Simulation summary

At the r2SCAN-D4//ωB97X-D3(BJ) level, the gas-phase dissociation GaClI → GaI + Cl (remark: not checked against measurements) shows a bond dissociation energy at 0 K of 2.41 eV.
At the PBEsol level, antipolar orthorhombic (Pbca) Hf0.5Zr0.5O2 with Ge on 6.25% of the cation sites (clamped to the polar phase's (001) plane at -1% biaxial strain, in its own lowest orientation, one quasi-random Hf15Zr15Ge2O64 cell) (remark: not checked against measurements) shows a ΔE vs. polar Pca21 film of 1.5 meV per formula unit.
According to PBEsol, the Σ39 (752)[-111] symmetric tilt grain boundary in CsCl-type NiAl (remark: not checked against measurements; the cut leaves faces that lie above the crystal's plain ones) has a work of separation, W_sep of 3.12 J/m2.
At the scalar-relativistic ωB97M-V level, an isolated pair of neutral H and Zr atoms (lowest electronic state found, relative to the separate atoms) (remark: not checked against measurements) shows a pair interaction energy at an interatomic distance of 1.2 Å of 1.805 eV, a pair interaction energy at an interatomic distance of 1.3 Å of 0.087 eV, a pair interaction energy at an interatomic distance of 1.4 Å of -1.053 eV and a pair interaction energy at an interatomic distance of 1.5 Å of -1.786 eV.
According to r2SCAN, an O atom (bonded to 3 In and 1 Ga; 3.88 Å from the defect) at interstitial H (charge -1; as a hydroxyl; nearest metals Ga at 2.5 Å, In at 2.6 Å, In at 2.7 Å, Ga at 2.8 Å and In at 3.1 Å) in amorphous 4:1:1 indium-gallium-zinc oxide (remark: such values missed their lab check; a learned potential made the glass; metals trap two of the electrons, and in HSE06 such forms are almost never as stable as charge +1; includes a lasting rearrangement of the glass) has an electric quadrupole coupling constant C_Q of the O-17 nucleus of 2.41 MHz and a η_Q of 0.29.
According to ωB97M-V//ωB97X-D3(BJ), vapor-phase Si2H6 splitting into two neutral SiH3 species (remark: not checked against measurements) has a bond dissociation energy at 0 K of 3.29 eV.
At the r2SCAN level, F_i in dititanium nitride (Ti2N) in P4_2/mnm, no. 136 (lowest-energy site, F coordinated by 6 Ti and 2 N, relative to gas-phase F2) (remark: not checked against measurements) shows an energy of solution ΔE_sol (ZPE not included) of -2.86 eV and a heat of solution with zero-point correction of -2.84 eV.
At the ωB97X-D3(BJ) level, gaseous BOF⁺ (doublet, cation of: fluorooxoboron) shows a zero-point energy of 0.235 eV.